When the gas-phase protolysis WH2Cp2 + CH3CH2OH → WH(CH3CH2O)Cp2 + H2 is calculated with ωB97M-V//ωB97X-D3(BJ) (remark: this method missed its lab check on transition metals' reaction enthalpies), the enthalpy change of the reaction at 298 K is 13.2 kJ/mol, the ΔG of reaction at 100 °C and 1 bar is 34.2 kJ/mol, the ΔG of reaction at 200 °C and 1 bar is 40.0 kJ/mol, the ΔG of reaction at 300 °C and 1 bar is 45.7 kJ/mol and the ΔG of reaction at 400 °C and 1 bar is 51.1 kJ/mol.